{"formula": "chlorinated α-Al2O3(0001), with 5.1 terminal Cl and 5.1 bridging OH per nm²", "case": "surface Al atom (bonded to 3 O, H and Cl; 1.9 Å below the adsorbate-free surface's top heavy atom) beside the adsorbed product of the step O-H* + SiH2(NEt2)2 → O-SiH2(NEt2)* + HNEt2, surface concentration Γ = 0.73 nm⁻²", "xc": "r2SCAN+rVV10", "remark": "the product may have lower forms", "shortest bond length Al-O [Å]": 1.74, "longest bond length Al-O [Å]": 1.91, "bond length Al-H [Å]": 1.76, "bond length Al-Cl [Å]": 2.16}